Simulation summary

decomposition of surface-bound SiH2F to surface-bound SiHF and hydrogen adatom on Mo(111) by optB88-vdW//rev-vdW-DF2 (remark: the same calculation in rev-vdW-DF2 missed its lab check) -> barrier height from the adsorbed reactant to the transition state 0.31 eV
surface decomposition of SiH2OH* to SiHOH* + H* on the Si termination of tetragonal-phase WSi2(112) by RPBE//rev-vdW-DF2 -> barrier height from the adsorbed reactant to the transition state 0.49 eV